Computed values

[ωB97M(2) with measured sublimation enthalpies and rev-vdW-DF2's formation energy of the solid] reaction Ni(Me-amd)2(g) + 2 Al(CH3)3(g) → NiAl(s) + Al(Me-amd)(CH3)2(g) + CH3NC(CH3)NCH2(g) + 1/2 H2(g) + 4 CH3(g), Me-amd: N,N'-dimethylacetamidinate (remark: the same calculation in ωB97M-V missed its lab check): reaction enthalpy at 298 K = 5.18 eV
[ωB97M(2) with measured sublimation enthalpies] reaction Ru(acac)3(g) + 27/10 SiH4(g) → Ru(s) + 27/10 SiH3OC(CH3)(CHC(CH3)(O))(g) + 3/10 CO2(g) + 6/5 CH4(g), acac: acetylacetonate (remark: the same calculation in ωB97M-V missed its lab check): reaction enthalpy at 298 K = -2.53 eV
[ωB97M(2) with measured sublimation enthalpies] reaction Rh(C2H4)2(acac)(g) + 1/2 CH3OH(g) → Rh(s) + Hacac(g) + 2 C2H4(g) + 1/2 HCHO(g), Hacac: acetylacetone (enol), acac: acetylacetonate (remark: the same calculation in ωB97M-V missed its lab check): reaction enthalpy at 298 K = 0.39 eV
[ωB97M-V with measured sublimation enthalpies and rev-vdW-DF2's formation energy of the solid] reaction Mo(C6H6)2(g) + 2 SiH3N(CH3)2(g) → MoSi2(s) + C6H6(g) + 2 CH3NCH2(g) + 3 C2H2(g) + 4 H2(g) (remark: this method missed its lab check): reaction enthalpy at 298 K = 5.48 eV
[ωB97M-V with measured sublimation enthalpies] reaction Ir(C2H4)2Cp(g) + 16/5 N2H4(g) → Ir(s) + 32/5 HCN(g) + 9/2 H2(g) + 13/5 CH4(g) (remark: this method missed its lab check): reaction enthalpy at 298 K = 1.96 eV
[ωB97M-V with measured sublimation enthalpies] reaction WOCl4(g) + 3 HCOOH(g) → W(s) + 3 CO2(g) + 4 HCl(g) + H2O(g) (remark: this method missed its lab check): reaction enthalpy at 298 K = -0.13 eV
[ωB97M(2) with measured sublimation enthalpies and rev-vdW-DF2's formation energy of the solid] the reaction Co(CO)4(g) + 6 SiH2I2(g) → CoSi2(s) + 4 SiHI3(g) + 4 CO(g) + 4 H2(g) (remark: the same calculation in ωB97M-V missed its lab check): reaction enthalpy at 298 K = 1.17 eV
[CCSD(T) with measured sublimation enthalpies and rev-vdW-DF2's formation energy of the solid] reaction NiCp(NO)(g) + 2 SiH3N(CH3)2(g) → NiSi2(s) + 3/5 CpH(g) + C2H2(g) + 3 HCN(g) + CO(g) + 36/5 H2(g): reaction enthalpy at 298 K = 4.08 eV
[ωB97M-V with measured sublimation enthalpies] reaction 1/2 [Cu(iPr-amd)]2(g) + 1/2 AlH3(N(CH3)3)(g) → Cu(s) + 1/2 AlH2(iPr-amd)(g) + 1/2 HiPr-amd(g) + 1/2 N(CH3)3(g), HiPr-amd: N,N'-diisopropylacetamidine, iPr-amd: N,N'-diisopropylacetamidinate (remark: this method missed its lab check): reaction enthalpy at 298 K = -0.86 eV
[ωB97M(2) with measured sublimation enthalpies and rev-vdW-DF2's formation energy of the solid] the reaction Sc(MeCp)3(g) + SiHCl3(g) → ScSi(s) + 3 cyclo[C(CH2)CHCHCHCH](g) + 1/2 H2(g) + 3 HCl(g) (remark: the same calculation in ωB97M-V missed its lab check): reaction enthalpy at 298 K = 7.82 eV
[ωB97M(2) with measured sublimation enthalpies] the reaction Mo(PhMe)2(g) + chd(g) → Mo(s) + cyclo[CH2CH2CH2CH2CHCH](g) + 7/3 C6H6(g), chd: 1,3-cyclohexadiene (remark: the same calculation in ωB97M-V missed its lab check): reaction enthalpy at 298 K = -1.36 eV
[ωB97M-V with measured sublimation enthalpies and rev-vdW-DF2's formation energy of the solid] the reaction 5 Mo(N(CH3)2)4(g) + 3/2 Si2H6(g) → Mo5Si3(s) + 29/2 HN(CH3)2(g) + 11/2 CH3NCH2(g) (remark: this method missed its lab check): reaction enthalpy at 298 K = -10.08 eV